Calculated properties

Ti5MoN6 in P-62m by PET-OMat-S (machine-learned potential) => E_form -1.40 eV per atom